Tl2MnTi2S6 (space group No. 12)
functional: r2SCAN shifted to the HSE06 gap
n (λ = 589 nm, E at 13° to a): 2.81
n_b(589 nm): 3.01
refractive index n for 589 nm light polarised at 28° to the c axis: 3.63

trolleite (Al4(PO4)3(OH)3)
functional: r2SCAN+SOC
valence-band spin-splitting energy: 0.00 meV
valence-band spin-splitting constant: 0.00 eV Å
conduction-band spin splitting Δ_c: 0.00 meV
spin-splitting coefficient α_CB: 0.00 eV Å

SrVF6 (space group No. 2)
functional: HSE06
theoretical band-gap energy: 3.30 eV

Ag3RuO4 (space group P4122)
functional: r2SCAN
largest local spin moment inside an integration sphere: 1.45 Bohr magnetons
energy of the lowest competing magnetic order relative to the lowest altermagnetic order: -3.5 meV per magnetic atom

IrAgIn4 (space group No. 140)
functional: r2SCAN
bulk resistivity times mean free path along the axis where the product is largest: 19.7 ×10⁻¹⁶ Ω m²

RbPuO3 (space group No. 221)
functional: HSE06
theoretical minimum vertical gap between the valence and conduction bands: 2.57 eV

YScCo2Ge2 (space group No. 164)
functional: r2SCAN
formation energy: -0.65 eV atom⁻¹

AcSb5O12 (space group No. 166)
functional: r2SCAN
closest Sb–O contact distance: 1.97 Å
closest Ac–O contact distance: 2.72 Å